Compound  Case  Functional  Remark  Initial-state C 1s binding-energy shift from the perfect crystal (one atom 1.2 Å from the defect's centre) [eV]  Initial-state C 1s binding-energy shift from the perfect crystal (mean over 2 atoms 2.5 Å from the defect's centre, the lower in value of 2 sorts there) [eV]  Initial-state C 1s binding-energy shift from the perfect crystal (mean over 2 atoms 2.5 Å from the defect's centre, the higher in value of 2 sorts there) [eV]  Initial-state Si 2p binding-energy shift from the perfect crystal (mean over 2 atoms 2.7 Å from the defect's centre) [eV]  Initial-state C 1s binding-energy shift from the perfect crystal (one atom 3.3 Å from the defect's centre) [eV]  Initial-state C 1s binding-energy shift from the perfect crystal (one atom 3.4 Å from the defect's centre) [eV]
4H-SiC  defect pair of substitutional vanadium on the Si site and substitutional Al on the Si site, 4H, 0 charge state, two Si sites coordinated by 4 C (1.89–1.90 Å) and by 4 C (1.88–1.89 Å) respectively  DFT (r2SCAN)  such values missed their lab check  -0.02  -0.69  0.27  0.00  0.29  -0.63